With r2SCAN meta-GGA, we obtain for TlP [Pm-3m] (remark: doubtful) a mean Fermi velocity of 9.093 10⁵ m/s.
Calculations on VTiSi2 [Pmmm] with RPBE (remark: doubtful) yield a mean Fermi velocity of 3.659 10⁵ m/s.
With optB88-vdW, we obtain for ZrBr [R-3m] (keeping the ZrCl lattice) a mean Fermi velocity of 1.724 10⁵ m/s.
Calculations on In3Cu [P4/mmm] (keeping the AgIn3 lattice) with DFT (PBE) yield a mean Fermi velocity of 9.042 10⁵ m/s, a Drude plasma energy (mean over directions) of 7.789 eV, a Drude plasma energy (in the basal plane) of 8.080 eV, a Drude plasma energy (along c) of 7.171 eV, a resistivity times mean free path, ρλ (mean over directions) of 9.519 10⁻¹⁶ Ω m² and a resistivity times mean free path, ρλ (in the basal plane) of 9.106 10⁻¹⁶ Ω m².
With optB88-vdW, we obtain for InBSb2 [R3m] (remark: doubtful) a mean Fermi velocity of 4.529 10⁵ m/s.
Calculations on ZrN [P63/mmc] (-1% uniaxial strain along [1-100]) with DFT (PBE) (remark: doubtful) yield a mean Fermi velocity of 4.593 10⁵ m/s.
Calculations on hcp Mg (at p = 8 GPa) with RPBE+D3 (remark: doubtful) yield a mean Fermi velocity of 8.823 10⁵ m/s.
Calculations on NbN [Fm-3m] with WC yield a mean Fermi velocity of 8.667 10⁵ m/s.
Calculations on Pt3Ag [Pm-3m] (keeping the AgAl3 lattice) with DFT-LDA (remark: doubtful) yield a mean Fermi velocity of 3.778 10⁵ m/s.
Calculations on Bi [Fm-3m] with DFT (PBEsol) yield a mean Fermi velocity of 12.83 10⁵ m/s.
Calculations on LiGa [Fd-3m] (on the lattice of LiAl) with DFT (PBEsol) yield a mean Fermi velocity of 6.383 10⁵ m/s, a Drude plasma energy (mean over directions) of 3.425 eV and a resistivity times mean free path, ρλ (mean over directions) of 33.08 10⁻¹⁶ Ω m².
Calculations on CdAu [P-6m2] with PW91 (remark: doubtful) yield a mean Fermi velocity of 12.24 10⁵ m/s.
Calculations on CuPtCoTi [Pmmm] (keeping the TiCoPtAl lattice) with DFT (PBEsol) yield a mean Fermi velocity of 3.477 10⁵ m/s and a largest spin moment on one atom of 0.000 μB.
With DFT (PBE), we obtain for ordered In0.75Al0.25 [P-6m2] (remark: doubtful) a mean Fermi velocity of 9.887 10⁵ m/s.
Calculations on L10 AuCu with DFT (PBEsol) (remark: doubtful) yield a mean Fermi velocity of 9.045 10⁵ m/s.
Calculations on ZnGa [P4/mmm] with r2SCAN meta-GGA (remark: doubtful) yield a mean Fermi velocity of 13.78 10⁵ m/s.
With LAK, we obtain for Pb2SbCl [P4/mmm] (remark: doubtful) a mean Fermi velocity of 6.142 10⁵ m/s.
Calculations on Sb [Pm-3m] with DFT-LDA yield a mean Fermi velocity of 15.95 10⁵ m/s.
Calculations on bcc Ag with DFT (PBEsol) yield a mean Fermi velocity of 13.53 10⁵ m/s.
Calculations on Cu3Au-type Ag3Au with DFT (PBE) (remark: doubtful) yield a mean Fermi velocity of 10.85 10⁵ m/s.
Calculations on SbBP2 [P3m1] (keeping the AlBP2 lattice) with LDA (VWN) (remark: doubtful) yield a mean Fermi velocity of 5.679 10⁵ m/s.
With revTPSS, we obtain for Al2W [Fm-3m] (keeping the TaAl2 lattice) a mean Fermi velocity of 3.553 10⁵ m/s.
With DFT (PBE), we obtain for ZnAg [R-3m] (remark: doubtful) a mean Fermi velocity of 11.99 10⁵ m/s.
Calculations on Ru3Co [R-3m] with DFT (PBEsol) yield a mean Fermi velocity of 4.502 10⁵ m/s, a spin polarisation near the Fermi level of -11.55 %, a Drude plasma energy (mean over directions) of 8.368 eV, a Drude plasma energy (in the basal plane) of 8.837 eV, a Drude plasma energy (along c) of 7.342 eV and a resistivity times mean free path, ρλ (mean over directions) of 4.152 10⁻¹⁶ Ω m².